Crystal; Symmetry; System; Method; Remark; Energy of formation [eV]
Ag2CuSiS4; I-4, tetragonal; neutral Ag monovacancy (site 1 of 2), pure-element reservoirs, 32-atom supercell; rMS-RPBEl; doubtful: it includes the strain energy of another functional's geometry; 0.7
Mg2Cd3ZnTe6; P-4m2, tetragonal; neutral Cd on the Mg site, pure-element reservoirs, 24-atom supercell; DFT (LDA); doubtful: it includes the strain energy of another functional's geometry; 0.9